Computed values

- La8Sb3As2S3 (C2/m): optB88-vdW density of states within about 0.4 eV of the Fermi level 0.399 states/eV per atom
- Cr5B3 (I4/mcm), -1.5% biaxial strain in the (001) plane: HISS density of states within about 0.4 eV of the Fermi level 0.448 states/eV per atom, energy relative to the unstrained cell 8.723 meV/atom, mean in-plane stress, positive in tension -11.01 GPa
- rhombohedral BiSb3S3 (R-3m), biaxially strained by -1% in the (0001) plane: rVV10 density of states within about 0.4 eV of the Fermi level 0.117 states/eV per atom, energy relative to the unstrained cell 1.443 meV/atom, mean in-plane stress, positive in tension -0.855 GPa
- Cu3Co4Ni5 (Pmm2), at 20 GPa: LAK density of states within about 0.4 eV of the Fermi level 0.768 states/eV per atom, spin polarisation near the Fermi level -67.09 %, largest spin moment on one atom 2.003 μB
- LuAu4 (C2/m): MS0 density of states within about 0.4 eV of the Fermi level 0.237 states/eV per atom
- hcp Fe, spin spiral, turn angle 120°: DFT (PBEsol) (remark: doubtful) density of states within about 0.4 eV of the Fermi level 1.274 states/eV per atom, largest spin moment on one atom 0.050 μB [measured: Fe (fcc, Fm-3m): ordered moment = 0.7 μB (for Fe, metastable fcc phase)]
- orthorhombic NbRh (Pmma): HSE06 hybrid DFT density of states within about 0.4 eV of the Fermi level 0.706 states/eV per atom
- orthorhombic VNi2Si3 (Ibam): HSE06 hybrid DFT density of states within about 0.4 eV of the Fermi level 0.292 states/eV per atom
- CdCu7O8 (P3m1), -1% biaxial strain in the (0001) plane: r2SCAN meta-GGA density of states within about 0.4 eV of the Fermi level 1.007 states/eV per atom, energy relative to the unstrained cell 1.040 meV/atom, mean in-plane stress, positive in tension -1.424 GPa
- VCoGe (Pnma), +2% biaxial strain in the (100) plane, other dimensions held: DFT (PBEsol) density of states within about 0.4 eV of the Fermi level 1.014 states/eV per atom, energy relative to the unstrained cell 14.59 meV/atom, mean in-plane stress, positive in tension 9.036 GPa
- tetragonal Ti8InC4 (I4/m): r2SCAN meta-GGA density of states within about 0.4 eV of the Fermi level 0.551 states/eV per atom
- monoclinic Ga5AlN4As2 (Cm): r2SCAN meta-GGA density of states within about 0.4 eV of the Fermi level 0.040 states/eV per atom
- SnCd3Se4 (Pmmm): r2SCAN meta-GGA density of states within about 0.4 eV of the Fermi level 0.119 states/eV per atom, energy relative to the I4/mmm order -1.420 meV/atom
- trigonal NaPdAu3C6N6 (P312): vdW-DF3-opt2 (remark: doubtful: the average over energy may be far from the value at the Fermi level itself, and can even change the other way) density of states within about 0.4 eV of the Fermi level 0.330 states/eV per atom
- rhombohedral Zr2VAl3 (R-3m), AFM stacking of FM (10-11) layers: r2SCAN meta-GGA density of states within about 0.4 eV of the Fermi level 0.701 states/eV per atom, largest spin moment on one atom 1.360 μB
- monoclinic ZrTaSn2S8 (P2/m), biaxially strained by +1.2% in the (100) plane: HSE06+D3(BJ) density of states within about 0.4 eV of the Fermi level 0.123 states/eV per atom
- P13C2 (R-3m): r2SCAN meta-GGA density of states within about 0.4 eV of the Fermi level 0.375 states/eV per atom
- trigonal WVSTe3 (P3m1), FM ordering: MGGAC density of states within about 0.4 eV of the Fermi level 0.212 states/eV per atom, spin polarisation near the Fermi level 22.76 %, largest spin moment on one atom 1.239 μB
- orthorhombic NiRuAl3 (Cmmm): DFT (PBEsol) density of states within about 0.4 eV of the Fermi level 0.456 states/eV per atom
- hexagonal NiCo5Ge3 (P6_3/mcm), at p = 2 GPa: r2SCAN meta-GGA density of states within about 0.4 eV of the Fermi level 0.755 states/eV per atom, spin polarisation near the Fermi level -10.69 %, largest spin moment on one atom 1.372 μB
- monoclinic Nb2AsP (Cm): PBEsol+SOC density of states within about 0.4 eV of the Fermi level 0.289 states/eV per atom
- orthorhombic Nb3Ru6Ti2Al (Immm): TM (remark: doubtful: the average over energy may be far from the value at the Fermi level itself, and can even change the other way) density of states within about 0.4 eV of the Fermi level 0.813 states/eV per atom
- tetragonal Ba2TiRuO6 (P4/mmm), 67% unlike-species pairs, P4/mmm ordering: GAM density of states within about 0.4 eV of the Fermi level 0.427 states/eV per atom
- rhombohedral Pb3Si13 (R3m), at p = 6 GPa: WC density of states within about 0.4 eV of the Fermi level 0.163 states/eV per atom